DFT results

crystal & space group & case & functional & remark & result & lab value \\
\hline
PbTi(BO3)2 & R-3, no. 148 & - & r2SCAN+rVV10 & - & shear modulus of elasticity 56 GPa; Young's modulus of elasticity 147 GPa & - \\
NaNi4H8 & I-4m2, no. 119 & - & r2SCAN meta-GGA & - & net magnetic moment μ 0.0 μ_B/atom & - \\
Ti4Ni2As3 & Amm2, no. 38 & - & r2SCAN+DMFT at 600 K with a fixed double counting, paramagnetic & - & band gap of the paramagnetic state from DMFT 0.0 eV; DMFT mass enhancement 1.23; DMFT Sommerfeld coefficient per mole of formula units 14.7 mJ/(mol K²); largest DMFT instantaneous local moment m_inst along the spin quantisation axis 1.61 μB; largest long-lived local moment along one axis in paramagnetic DMFT 0.12 μB & - \\
β-NaN3 & - & - & diffusion Monte Carlo on cohesion (with LDA's fixed nodes) & - & DMC cohesive energy 3.87 eV atom⁻¹ & - \\
La16Ni8O33 & I-4 & - & r2SCAN meta-GGA & - & net magnetic moment μ 0.0 μ_B/atom & - \\
TiV5 & C2/m, no. 12 & (110) surface plane & r2SCAN meta-GGA & - & electron work function 4.0 eV & - \\
La3Ir3O11 & Pn-3 & - & r2SCAN meta-GGA & the magnetic order is undecided & net magnetic moment μ 0.0 μ_B/atom & - \\
InAsS3 & Cm, no. 8 & - & rev-vdW-DF2 & - & enthalpy of formation -0.4 eV atom⁻¹ & - \\
Mg4Rh3Au & R-3m, no. 166 & (0001) surface plane & r2SCAN meta-GGA & - & surface formation energy 1.6 J m-2 & - \\
NaCaP & F-43m, no. 216 & - & r2SCAN meta-GGA & - & atomic volume 26 Å^3/atom & - \\
MgCu4Sn-type LaMgNi4 & - & - & r2SCAN meta-GGA & - & atomic volume 15 Å^3/atom & - \\
Al2O3 & Cmc21 & - & r2SCAN meta-GGA & - & density 2.58 g cm⁻³; energy above the convex hull of competing phases 98 meV/atom; cohesive energy 6.35 eV atom⁻¹ & Al2O3 (hexagonal close-packed oxygen (corundum), R-3c): density = 3.96 g/cm³; Al2O3 (phase not stated): cohesive energy = 3076 kJ/mol (298 K, standard enthalpy of atomisation) \\
KAgSe & P4/nmm, no. 129 & - & r2SCAN+rVV10 & - & density 4.93 g cm⁻³; energy above the convex hull of competing phases 8 meV/atom; cohesive energy 3.06 eV atom⁻¹ & density = 4.84 g/cm³ (PbFCl type, X-ray density, X-ray diffraction) \\
ZrOS & P213 & start: HSE06 & G0W0@HSE06 & - & minimum direct G0W0 band gap (HSE06 starting point) 4.75 eV; smallest vertical gap relative to the band gap Eg, both from HSE06-based G₀W₀ 0.70 eV & - \\
Ca3Ni2Ge3 & Cmcm, no. 63 & - & r2SCAN meta-GGA & - & computed energy band gap 0.0 eV & - \\
Cs2CdSnTe4 & I-42m, no. 121 & - & r2SCAN+rVV10 & - & shear modulus of elasticity 11 GPa; Young's modulus of elasticity 27 GPa & - \\